Simulation summary

## LaCuI [C2/m], orbitals: Cu I La
r2SCAN+rVV10 results
share of Cu s in the states at a free layer's Fermi level: 2 %
share of Cu d in the states at a free layer's Fermi level: 4 %
share of I s in the states at a free layer's Fermi level: 0.00 %
share of I p in the states at a free layer's Fermi level: 4 %
share of La s in the states at a free layer's Fermi level: 4 %
share of La d in the states at a free layer's Fermi level: 65 %